DFT results

Calculations on SrNiS₂O [Cmcm, orthorhombic] with DFT-LDA (remark: doubtful: it includes the strain energy of another functional's geometry) yield an energy of mixing from SrNiO3 and SrNiS3 in the P63/mmc structure of -5.513 meV/atom.